We ran r2SCAN+rVV10//rev-vdW-DF2 on the reaction Ru(acac)2(CO)2* → Ru(acac)(CO)2* + acac* on Ru(0001) precovered with 5.0 CH3 per nm² (1.59 nm² cell, acac: acetylacetonate) (remark: the same calculation in rev-vdW-DF2 missed its lab check on clean surfaces' barriers; the clean surface's value is doubtful) and found that its change in transition-state energy from the clean surface, with both energies relative to the gas is 2.45 eV. When MgZnO2:Si (space group Pmc2₁) with Si substituting 12.5% of Mg, [Si_Mg] = 2.6×10²¹ cm⁻³ (ordered-alloy model without spin-orbit coupling, periodic arrangement of neutral dopant atoms, undoped bulk r2SCAN cell dimensions) is calculated with HSE06 on r2SCAN geometries (remark: not checked against measurements), the number of conduction electrons per impurity atom is 2 and the theoretical E_g (undoped host) is 3.845 eV. We ran r2SCAN molecular dynamics on a recoil event initiated on the oxygen sublattice of HfO2 (hafnium oxide) (baddeleyite-type monoclinic cell, a < b < c, β = 99°, recoil atom bonded to 3 Hf, 192-atom supercell at 0 K, PKA direction [0.28 -0.91 -1], 45° off the direction to a bonded neighbour, impact parameter 0.3 Å to the O atom 2.5 Å ahead, single trajectory, PKA energy 39.1 eV) (remark: the pseudopotentials are a few % off in the closest collision) and found that its PE at 2.59 fs, referenced to the perfect lattice is 3.21 eV, its PE at 3.64 fs, referenced to the perfect lattice is 6.30 eV, its PE at 5.83 fs, referenced to the perfect lattice is 14.03 eV, its PE at 8.3 fs, referenced to the perfect lattice is 18.14 eV, its PE at 12.83 fs, referenced to the perfect lattice is 19.44 eV and its PE at 19 fs, referenced to the perfect lattice is 16.11 eV. We ran rev-vdW-DF2 on Mo((CH3)3CN)2(N(CH3)2)2 adsorbed on Si-terminated tetragonal MoSi2(112) precovered with 2.4 N(CH3)2 per nm² (slab cell with a surface area of 1.65 nm²) (remark: this method missed its lab check on clean surfaces) and found that its adsorbate binding energy (negative = attractive) is -2.18 eV. We ran HSE on a Mo interstitial defect (Mo_i) in 4H-silicon carbide (4H polytype, charge +1, spin 1/2, about C3v symmetry, nucleus: Si with 4 C at 1.86 to 1.89 Å, 4.91 Å from the atom with the most spin, mean of 3 alike) (remark: the isotropic part lacks core polarization) and found that its ²⁹Si isotropic hf coupling (A_xx + A_yy + A_zz)/3 is -5.42 MHz and its axial spin-dipolar term b of the ²⁹Si A-tensor (A∥ = a_iso + 2b) is -0.36 MHz. When the aqueous oxidation of the Si-H bond of Si(SiH3)(PH2)(OH)-H (a cluster model of silicon with phosphorus) by peracetic acid (3 extra explicit H2O, [etchant] = 1 M, multistep oxidation pathway) is calculated with ωB97M-V/C-PCM//B3LYP-D4 (remark: this method missed its lab check; in ωB97M-V/SMD it lies below a neighboring minimum, so is no barrier from that side), the ΔG‡(TS1) vs. separated reactants (Si–O formation + H transfer, 25 °C) is 75.5 kJ/mol. When the Si-Si pair (Si_Zr–Si_Zr) in monoclinic zirconia (q = -1, S = 1/2, approximately C1 symmetry) is calculated with HSE (remark: this charge is never the stable one), the sum of O atomic spin populations is 0.31 electrons, the sum of Si atomic spin populations is 0.01 electrons and the sum of Zr atomic spin populations is 0.68 electrons. When Ar_i migration in orthorhombic TiSi2 (titanium disilicide) (space group Cmcm) (Ar replacing and ejecting Si, along [001], the fastest direction, Ar pressure 1 bar, assuming the solution stays dilute and no compound forms) is calculated with r2SCAN + harmonic transition-state theory (remark: not checked against measurements; the lowest interstitial has a host atom off its site, which may take a high barrier to reach; the small cell strains the interstitial, raising its energy; the small cell strains the saddle, raising its energy; the barrier within one plane is at rougher settings; one saddle of the network is mostly a move of host atoms, with an assumed prefactor; one hop wasn't confirmed by a DFT saddle, so a barrier may be higher; a lower path may have been missed; reaching this path from the most stable site may cost more), the log10 permeability in atoms/(m·s) at 100 °C is -143.4, the log10 permeability in atoms/(m·s) at 400 °C is -72.9 and the log10 permeability in atoms/(m·s) at 800 °C is -40.2. When an O atom (bonded to 3 In; to 4 In without the defect; 2.60 Å from the defect) at an O vacancy (charge +2; the missing O was bonded to 4 In; nearest metals In at 2.4 Å, In at 2.4 Å, In at 2.6 Å, In at 2.7 Å and In at 3.6 Å) in amorphous In-Zn-O with In:Zn = 5:1 is calculated with r²SCAN (remark: not checked against measurements; a learned potential made the glass; without the cell's charged background, about 0.2 eV higher per unit of positive charge; with the core hole its sign may differ), the O 1s binding energy shift in the initial-state approximation, relative to the O mean in the pristine film is 0.10 eV and the ΔE_B(O 1s, initial state) with respect to the same site in the defect-free cell is 0.19 eV. When the reaction Ni(CH2CHCH2)2(g) + 3 [Al(CH3)2Cl]2(g) → NiAl(s) + 2 Al(CH2CHCH2)(CH3)2(g) + 3 Al(CH3)Cl2(g) + 5 CH3(g) is calculated with rev-vdW-DF2 (remark: this method missed its lab check, putting depositions too far uphill), the electronic contribution to the reaction energy is 11.26 eV, the Gibbs reaction energy at 200 °C, all gases at 1 bar each is 6.11 eV, the Gibbs reaction energy at 300 °C, all gases at 1 bar each is 5.17 eV and the Gibbs reaction energy at 400 °C, all gases at 1 bar each is 4.24 eV. When the Si-Mg pair (Si_Hf–Mg_Hf) in ordered Hf0.5Zr0.5O2 (space group Pc) (polar orthorhombic phase, Hf and Zr in alternate (001) planes, charge -1, spin 1/2, about C1 symmetry, nucleus: Mg with 6 O at 2.02 to 2.42 Å, part of the defect, 5.24 Å from the atom with the most spin) is calculated with HSE (remark: this charge is never the stable one; the isotropic part lacks core polarization), the A_iso(²⁵Mg) is 0.07 MHz and the axial component b of the ²⁵Mg hyperfine tensor (A_∥ = A_iso + 2b) is -0.04 MHz. We ran ωB97M-V//r2SCAN+rVV10 on the reaction Hf* + 4 F* + HNMe2(g) → Hf vacancy + HfF3(NMe2)(g) + HF(g) at a top Hf atom (originally bonded to 6 F) on (-111) HfF4 surface (1.78 nm² slab cell) (remark: r2SCAN+rVV10 missed its lab check on which materials etch) and found that its overall reaction energy per removed atom is 4.05 eV. When CoCp(CO)2 adsorbed on hydroxylated bixbyite In2O3(111), with 3.4 bridging OH per nm² (molecular adsorbate, areal density 0.56 nm⁻²) is calculated with r2SCAN+rVV10 (remark: not checked against measurements; a bond of the surface opens), the electronic adsorption energy ΔE_ads, exothermic negative is -1.09 eV. When Pt at the Σ3 (112)[1-10] symmetric tilt grain boundary in fcc Cu (substituting on the most compressed Cu site, one solute atom per 0.63 nm²) is calculated with r²SCAN (remark: this method missed its lab check), the energy change on moving the solute from a substitutional site in bulk Cu to the segregation site is 0.18 eV. We ran GGA-PBEsol on a monolayer of SnS-type SiS containing an uncharged 180° domain wall (started on a row with an upper metal, two walls per 6 cells) (remark: not checked against measurements; the wall may be at a saddle, and functionals differ widely) and found that its DW energy E_DW (negative if the striped state is preferred) is 261.17 meV/Å and its maximum polar displacement within a domain as a fraction of the single-domain value is 1.05. We ran r2SCAN+rVV10 on initially bare WO3(001) (monoclinic phase) + 5.5 HBr/nm² adsorbed (1.08 nm² slab cell) and found that its E_v of the slab's upper half relative to E_vac is -7.10 eV and its CBM of the slab's upper half vs. vacuum is -6.06 eV. When GaEt3 adsorbed on bare GaAs(110) (molecular adsorbate, areal density 0.74 nm⁻²) is calculated with ωB97M-V//r2SCAN+rVV10 (remark: the same calculation in r2SCAN+rVV10 missed its lab check; at best metastable, as a reacted form is lower in r2SCAN+rVV10), the electronic adsorption energy ΔE_ads, exothermic negative is -1.29 eV. We ran HSE on H_i in a-In-Ga-Zn-O (In:Ga:Zn = 1:4:1) (4-site average, 2 Ga around the site) (remark: a learned potential made the glass; not checked against measurements; in r2SCAN it would probably ionise first at some sites; a larger cell would probably lower r2SCAN's barrier at some sites) and found that its min. single-hop energy barrier for hydroxyl formation from H bound to metal, charge state -1 is 1.25 eV. When the reaction C2H5* + H* → C2H6(g) (recombinative desorption) at two top atoms that face each other across a trough (In-C2H5 and As-H) on otherwise clean InAs(110) surface (in-plane supercell area 1.57 nm²) is calculated with rev-vdW-DF2//r2SCAN+rVV10 (remark: r2SCAN+rVV10 missed its lab check on barriers), the reaction barrier is 0.81 eV and the reverse barrier height with respect to the products in their adsorbed state is 1.87 eV. We ran harmonic transition-state theory on r2SCAN+rVV10//rev-vdW-DF2 on the reaction Rh(EtCp)(CO)2* → Rh(CO)2* + (EtCp)* on Rh(111) (remark: the same calculation in rev-vdW-DF2 missed its lab check on barriers; a ligand is bound by another atom than usual; it probably has a faster way to split; DFT didn't follow the whole path; the slab's lower magnetic state isn't used) and found that its log₁₀(k_−1/s⁻¹), reverse step, per site with θ = 1 for each reacting adsorbate, T = 300 °C is 3.5. We ran r2SCAN on HSE06 geometries on B on Al's site next to Mg on Al's site in wurtzite AlN (space group P63mc) (charge 0, spin 1/2, about Cs symmetry, nucleus: N with 1 B at 1.47 Å, 2 Al at 1.90 to 1.91 Å and 1 Mg at 2.12 Å, 3.26 Å from the atom with the most spin) (remark: in a test radical the isotropic part was over 25% off the all-electron value) and found that its a_iso(¹⁴N) is 2.65 MHz and its axial part b of the ¹⁴N hyperfine interaction (A∥ = a_iso + 2b) is 1.61 MHz. We ran DD-RSH-CAM on a Sc-on-Si substitution (Sc_Si) in orthorhombic Si2CN4 (silicon carbodiimide nitride) (space group Aea2) (remark: less sure for a partly filled d or f shell; a charge may not be stable; the carriers may be the host's own; this method missed its lab check) and found that its (-2/-1) double acceptor level above the valence band is 7.24 eV and its (-2/-1) double acceptor level below the conduction band is 0.22 eV. When Ga on Al's site next to La on Al's site in α-Al2O3 (space group R-3c) (charge +1, spin 1/2, about C1 symmetry, nucleus: Al with 6 O at 1.79 to 2.04 Å, 2.0 Å from the atom with the most spin) is calculated with PBEsol on HSE06 geometries, the quadrupole coupling constant C_Q(²⁷Al) is 5.31 MHz and the integrated spin magnetization in the atom's Voronoi volume is -0.005 electrons. We ran rev-vdW-DF2 on the band of the C-C stretch of CH3 bonded to C (2 modes per cell) at the reacting site after the step ZnEt* → Zn* + Et* (earlier: ZnEt2 dissociates at its bond to Et) on bare Ir(111) (1.0 nm² cell) (remark: the product may have lower forms) and found that its average interatomic distance in the bonds that stretch is 1.518 Å.